{"formula": "intermetallic Ba₂AgIn₂", "sg": "C2/m, #12", "case": "(010) surface plane, 7.8 Å thin film", "xc": "HISS", "work function [eV]": 2.44}